1. HfTiNbPd(110) (P4mm, #99), d_slab = 6.9 Å: PBEsol work function 4.26 eV
2. ordered GeSe0.5Te0.5 (R3m, #160), two-dimensional crystal, 1 ML: rev-vdW-DF2 energy of formation -0.03 eV per atom
3. Cu3AlTe4 (I-42m), neutral Al vacancy, 32-atom cell, from the pure elements: PET-OMAD-S (machine-learned potential) defect formation energy 2.34 eV
4. SnCoGe (F-43m, #216), Pb incorporated on the Ge sublattice (Pb_Ge), site fraction 1/8: r2SCAN density of states within about 0.4 eV of the Fermi level 0.574 states/eV per atom
5. Zr4TiAl3 (Fmmm, #69): r2SCAN energy of formation -0.37 eV per atom
6. Ge3SSeTe (Cm): HSEsol computed band gap 0.55 eV
7. paratellurite (tellurium dioxide), Mn incorporated on the Te sublattice (Mn_Te), site fraction 1/16: WC computed widest gap near the Fermi level 1.321 eV, computed gap between filled and empty levels 1.321 eV [experiment: undoped TeO2 (α, P41212): optical gap 3.75 eV]
8. LaYAu8Ag4 (P4/mmm, #123): PET-OMAD-S (machine-learned potential) shear modulus (Hill average) 17.50 GPa, Young's modulus (Hill average) 49.93 GPa, highest zone-centre vibration of the computed cell 220.6 cm⁻¹, energy of mixing from LaAu4Ag2 and YAu4Ag2 in the I4/mmm structure 2.815 meV/atom, Poisson's ratio (Hill average) 0.426
9. Ga3AlP2Sb2 (R3m), (11-20) surface, 4.1 Å film: r2SCAN surface energy 0.46 J/m²
10. Ca3Cu2O5(010) (Immm, #71), d_slab = 5.7 Å: optPBE-vdW electron affinity 3.92 eV
11. GdRuO4(001) (P21/c, #14), d_slab = 10.8 Å: MS-B86bl (remark: not the ground state; doubtful: it includes the strain energy of another functional's geometry) surface energy 0.63 J/m²
12. Y2Hf2Ir3(10-11) (R-3m, #166), d_slab = 3.9 Å: PBEsol computed band gap 0.00 eV
13. Sc4Ga2CN (P-3m1, #164), neutral Ga-on-Sc antisite (Ga_Sc) (next to 3 C), 32 atoms per supercell, pure elements as reference: SevenNet-l3i5 (machine-learned potential) defect formation energy 1.54 eV
14. SrMgAu (Pnma), (010) surface, 4.5 Å film: HSE06 work function 2.33 eV
15. Sr4MnSnO8 (P4/mmm), N substituting for O (next to 1 Sn), 1 in 16: r2SCAN (remark: not the ground state) lattice constant a 3.947 Å, lattice constant c 12.60 Å, mean distance from the doped site to its nearest neighbour 2.163 Å, change in volume per atom 1.023 %
16. Mn4FeAl5(101) (P4/mmm, #123), d_slab = 11.0 Å: r2SCAN (remark: doubtful: it includes the strain energy of another functional's geometry) surface energy 1.81 J/m²
17. MnCoP6 (C2/m, #12), neutral missing Mn atom (v_Mn), 32-atom supercell: r2SCAN density of states within about 0.4 eV of the Fermi level 0.310 states/eV per atom, spin polarisation near the Fermi level -36.28 %, net spin moment of the cell 7.427 μB, largest spin moment on one atom 2.804 μB
18. Si3C (Cmcm, #63), neutral missing Si atom (v_Si) (next to 2 C), 32-atom supercell, C-rich conditions: MACE-MPA-0 (machine-learned potential) (remark: doubtful: it relaxed to a cell whose proportions differ from the given one's by over 8%) defect formation energy 2.95 eV
19. Y2RhNi3Ga4 (C222), Hg substituting for Ga (site 1 of 3), 1 in 12: HSE06 density of states within about 0.4 eV of the Fermi level 0.465 states/eV per atom
20. SrCa2Zn3 (P4/mmm), (110) surface, 10.4 Å film: r2SCAN work function 2.99 eV
21. Ba2Au4Ga3Sb (C222, #21), K incorporated on the Ba sublattice (K_Ba), site fraction 1/6: r2SCAN density of states within about 0.4 eV of the Fermi level 0.415 states/eV per atom
22. lithium niobite (LiNbO2): evGW@r²SCAN (remark: doubtful) computed widest gap near the Fermi level 2.728 eV
23. ZrAuGe2 (P4/mmm, #123), Li incorporated on the Au sublattice (Li_Au), site fraction 1/8: r2SCAN density of states within about 0.4 eV of the Fermi level 0.396 states/eV per atom
24. Ta2MoSe4Te2 (P3m1): r²SCAN+rVV10 lattice constant a 3.475 Å, lattice constant c 20.73 Å
25. Ba3ScTa2O9 (P-3m1, #164): WC density of states within about 0.4 eV of the Fermi level 0.188 states/eV per atom
26. SrRu2O6 (P-31m), F substituting for O, 1 in 18: rev-vdW-DF2 (remark: doubtful: it includes the strain energy of another functional's geometry) substitution energy -0.67 eV
27. CuAl5 (P-3m1), Pb substituting for Al (site 3 of 3), 1 in 20: PBEsol substitution energy 1.57 eV
28. CaMgSbI (R-3m, #166): LDA computed smallest direct gap 1.986 eV
29. Mg3IrZn8 (P3m1), neutral Zn-on-Mg antisite (next to 3 Ir, 1 Mg and 12 Zn), 36-atom cell, from the pure elements: r2SCAN defect formation energy 0.90 eV
30. Chevrel phase CaMo6S8, B incorporated on the S sublattice (B_S) (next to 1 Ca and 3 Mo), site fraction 1/16: PBEsol density of states within about 0.4 eV of the Fermi level 0.482 states/eV per atom
31. Fr2RbScF6 (Fm-3m, #225), Zr incorporated on the Sc sublattice (Zr_Sc), site fraction 1/4: r2SCAN net spin moment of the cell 0.913 μB, largest spin moment on one atom 0.625 μB
32. ScCu4Al (F-43m, #216), Ge incorporated on the Al sublattice (Ge_Al), site fraction 1/4: LDA density of states within about 0.4 eV of the Fermi level 0.281 states/eV per atom